Pb2TiSnO6 (space group P4/mmm); r2SCAN; volume: 12.9 Å^3/atom
InGa2As2Sb (space group Cm), neutral H interstitial, 36-atom cell; HSE06; calculated maximum bandgap in the neighbourhood of the Fermi energy: 0.707 eV; calculated HOMO-LUMO energy gap ΔEHL: 0.000 eV
LaAuO (space group R-3m); vdW-DF2; electron effective mass: 0.68 m₀
Ba3NiO4 (space group R-3c), N atom occupying an O lattice site (next to 6 Ba), 1-in-16 replacement; AM05 (remark: doubtful: it includes the strain energy of another functional's geometry); energy of substitution: 5.28 eV
Tl2MoO4 (space group C2), vanadium atom occupying a Mo lattice site, 1-in-4 replacement; WC (remark: doubtful: it includes the strain energy of another functional's geometry); energy of substitution: 0.17 eV
Ca3Mg5C16 (space group Fmmm); r2SCAN (remark: doubtful: the cell and its end members may not have kept one structure); MgC2–CaC2 mixing energy (P42/mnm endmembers as reference): 17.27 meV/atom
marcasite-type OsTe2 (100) surface, 15.8-Å-thick slab; r2SCAN; calculated energy gap: 0.00 eV
Hf2TaNbGe2 (001) surface (space group Immm), 22.0-Å-thick slab; N12; D(E) averaged from about 0.2 eV below to about 0.2 eV above EF: 0.617 states/eV per atom